Calculated properties

AgAlSnSe<sub>4</sub> [I-4, #82] by r2SCAN+rVV10 => mean on site force constant (Ag) 51 N/m, mean on site force constant (Al) 167 N/m, mean on site force constant (Sn) 194 N/m, mean on site force constant (Se) 124 N/m
helvite (Be<sub>3</sub>Mn<sub>4</sub>Si<sub>3</sub>O<sub>12</sub>S) by r2SCAN+U => mean on site force constant (Be) 257 N/m, mean on site force constant (Mn) 152 N/m, mean on site force constant (Si) 755 N/m, mean on site force constant (O) 328 N/m, mean on site force constant (S) 121 N/m
YH2Br [P-3m1] by r2SCAN+rVV10 => mean on site force constant (Y) 182 N/m, mean on site force constant (H) 63 N/m, mean on site force constant (Br) 81 N/m
MgTi<sub>2</sub>O<sub>5</sub> [Cmcm, #63] by r2SCAN meta-GGA => mean on site force constant (Mg) 151 N/m, mean on site force constant (Ti) 513 N/m, mean on site force constant (O) 242 N/m
CoInF5 [C2/c] by r2SCAN+U => mean on site force constant (Co) 222 N/m, mean on site force constant (In) 311 N/m, mean on site force constant (F) 121 N/m
Pb<sub>3</sub>(IO<sub>3</sub>)<sub>2</sub>Cl<sub>4</sub> [C2/c, #15] by r2SCAN meta-GGA => mean on site force constant (Pb) 59 N/m, mean on site force constant (I) 590 N/m, mean on site force constant (Cl) 41 N/m, mean on site force constant (O) 201 N/m
Sr<sub>2</sub>NiSbO<sub>6</sub> [I4/m, #87] by r2SCAN+U => mean on site force constant (Sr) 113 N/m, mean on site force constant (Ni) 295 N/m, mean on site force constant (Sb) 526 N/m, mean on site force constant (O) 172 N/m
Co(C2H8N2)(C2O4) [P-1] by r2SCAN+rVV10 => mean on site force constant (N) 757 N/m, mean on site force constant (H) 252 N/m, mean on site force constant (Co) 191 N/m, mean on site force constant (C) 847 N/m, mean on site force constant (O) 418 N/m
CrZrSnO<sub>6</sub> [P4<sub>2</sub>nm, #102] by r2SCAN+U => mean on site force constant (Cr) 371 N/m, mean on site force constant (Zr) 292 N/m, mean on site force constant (Sn) 376 N/m, mean on site force constant (O) 209 N/m
Mn<sub>2</sub>AlSi [I4/mmm, #139] by r2SCAN meta-GGA => mean on site force constant (Mn) 147 N/m, mean on site force constant (Al) 153 N/m, mean on site force constant (Si) 129 N/m
Mn2CrVSe6 [R3] by r2SCAN meta-GGA => mean on site force constant (Mn) 106 N/m, mean on site force constant (Cr) 133 N/m, mean on site force constant (V) 106 N/m, mean on site force constant (Se) 102 N/m
CrNb<sub>2</sub>O<sub>6</sub> [P4<sub>2</sub>/mnm, #136] by r2SCAN+U => mean on site force constant (Cr) 337 N/m, mean on site force constant (Nb) 340 N/m, mean on site force constant (O) 199 N/m
NdBi<sub>2</sub>O<sub>4</sub>Cl [P4/mmm, #123] by r2SCAN meta-GGA => mean on site force constant (Nd) 206 N/m, mean on site force constant (Bi) 204 N/m, mean on site force constant (O) 149 N/m, mean on site force constant (Cl) 27 N/m
CrBr<sub>2</sub> [C2/m, #12] by r2SCAN+U+rVV10 => mean on site force constant (Cr) 115 N/m, mean on site force constant (Br) 77 N/m
Ba<sub>2</sub>Zn<sub>2</sub>Ga<sub>2</sub>Cr<sub>7</sub>Sn<sub>2</sub>O<sub>22</sub> [P-3m1, #164] by r2SCAN+U => mean on site force constant (Ba) 81 N/m, mean on site force constant (Zn) 163 N/m, mean on site force constant (Ga) 365 N/m, mean on site force constant (Cr) 390 N/m, mean on site force constant (Sn) 376 N/m, mean on site force constant (O) 224 N/m
CuScOS [P4/nmm, #129] by r2SCAN meta-GGA => mean on site force constant (Cu) 55 N/m, mean on site force constant (Sc) 186 N/m, mean on site force constant (O) 220 N/m, mean on site force constant (S) 103 N/m